Calculated properties

beta-SnSe (under an applied pressure of 2 GPa) was studied in GLLB-SC, where its computed smallest direct gap equals 0.499 eV. As measured, SnSe (Pnma) at ambient pressure has a smallest direct gap of 1.3 eV.
Within GW (G₀W₀@r2SCAN), SnSi5N8 in I-4 (on the lattice of GeSi5N8) is found to have a computed smallest direct gap of 5.552 eV.